crystal	case	method	remark	energy of adsorption before reaction, with negative values for bound states [eV]	E(separated products) − E(separated reactants) [eV]	reaction energy from separated reactants to adsorbed products, before desorption [eV]	energy of desorption of the gaseous product [eV]
chlorine-terminated Si(001)-2×1 surface, in-plane strain +1.5% (positive = tensile)	reaction H2(g) + Cl* → H* + HCl(g) (exchange with a surface group; the two bonds swap partners) at a surface Si atom, A = 2.44 nm² per surface cell	rev-vdW-DF2//r²SCAN+rVV10	not checked against measurements	-0.04	0.78	0.65	0.13